## Zn2TeSe in R3m, Al on Zn's site
a hydrogen-like model (on r2SCAN's band mass) results
remark: a hydrogen-like estimate
HSE06 donor charge transition level below the conduction band minimum: 0.02 eV
HSE06 energy separation between the deepest defect level and the nearest band edge: 0.02 eV

## Lu3TaO7 in C2221, orthorhombic, Ta-on-Lu antisite
the study of a defect in HSE06 (with r2SCAN's lattice and size correction) results
HSE06 donor charge transition level below the conduction band minimum: 1.44 eV
HSE06 acceptor ionisation energy of the defect, measured from the top of the valence band: 4.11 eV
HSE06 energy separation between the deepest defect level and the nearest band edge: 1.44 eV